Computed values

silver tantalum sulfide (AgTaS2) (P-6m2) by r2SCAN → net magnetization 0.0 μB/atom
SrPd3B (Pm-3m) by PBE → net magnetization 0.0 μB/atom
cesium copper cadmium sulfide (CsCuCdS2) (Cm) by r2SCAN → net magnetization 0.0 μB/atom
Cd2SeS (Pmc21) by HSE06 → net magnetization 0.0 μB/atom
SrTeO3 (R3m) by HSE06 → net magnetization 0.0 μB/atom
intermetallic LaMgGa (P-62m) by r2SCAN → net magnetization 0.0 μB/atom
NbSbS2 (R-3m) by LDA → net magnetization 0.0 μB/atom
HgAg2SiTe4 (P-42m) by r2SCAN+rVV10 → net magnetization 0.0 μB/atom
intermetallic MgIrGa2 (P4_2/mnm) by PBE → net magnetization 0.0 μB/atom
Zn2SiSe4 (I-4) by r2SCAN+rVV10 → net magnetization 0.0 μB/atom
FeAs2P2 (C2221) by PBE → net magnetization 0.0 μB/atom
cesium aluminum chloride (Cs3AlCl6) (Fm-3m) by r2SCAN+rVV10 → net magnetization 0.0 μB/atom
gallium aluminum phosphide (Ga2AlP3) (Cmc2_1) by r2SCAN → net magnetization 0.0 μB/atom
YbClF (P4/nmm) by r2SCAN → net magnetization 0.0 μB/atom
L-Mg2NF by r2SCAN+rVV10 → net magnetization 0.0 μB/atom
AgH2F3 (Immm) by r2SCAN+D4 → net magnetization 0.0 μB/atom
cesium mercury scandium chloride (CsHg2ScCl6) (Cm) by r2SCAN+rVV10 → net magnetization 0.0 μB/atom
Mn2SbTe (P-6m2) by r2SCAN (remark: the magnetic order is undecided) → net magnetization 0.0 μB/atom
In2AsSeI (Pmn21) by r2SCAN+rVV10 → net magnetization 0.0 μB/atom
strontium yttrium protactinium oxide (Sr2YPaO6) (Fm-3m) by r2SCAN → net magnetization 0.0 μB/atom
MnSbO4 (Cmmm) by r2SCAN+rVV10 → net magnetization 0.0 μB/atom
InCsPo2 (C2/c) by r2SCAN+rVV10 → net magnetization 0.0 μB/atom
lanthanum cobalt germanide (LaCoGe2) (Cmcm) by r2SCAN (remark: the magnetic order is undecided) → net magnetization 0.2 μB/atom
rhodium indium tin antimonide (Rh3InSnSb) (P-6) by r2SCAN → net magnetization 0.0 μB/atom
sodium vanadium oxide (NaVO3) (R3c) by r2SCAN+rVV10 → net magnetization 0.0 μB/atom
cesium iridium lead hydride (CsIrPbH6) (R3m) by r2SCAN → net magnetization 0.0 μB/atom
BaC4O4 (C2/m) by r2SCAN → net magnetization 0.0 μB/atom
barium silver copper sulfide (BaAgCuS2) (I-4m2) by r2SCAN → net magnetization 0.0 μB/atom
NaAu(CN)2 (R-3m) by r2SCAN → net magnetization 0.0 μB/atom
ZrSiTe (P4/nmm) by PBE → net magnetization 0.0 μB/atom
samarium cobalt phosphide (SmCo2P2) (I4/mmm) by r2SCAN (remark: 4f moments left out; the magnetic order is undecided) → net magnetization 0.4 μB/atom
rubidium lutetium phosphide (Rb3LuP2) (Ibam) by r2SCAN+rVV10 → net magnetization 0.0 μB/atom